Q: What does DFT-PBEsol give for SrPt$_3$Ga$_4$ [P4/mmm]?
A: The electronic DOS in a window of about ±0.2 eV centered on the Fermi energy is 0.450 states/eV per atom, the Hill-averaged shear modulus G$_H$ is 23.73 GPa, the Hill-averaged Young's modulus is 66.50 GPa, the stiffness matrix element C11 is 141.8 GPa, the stiffness matrix element C12 is 82.83 GPa and the stiffness matrix element C13 is 104.8 GPa.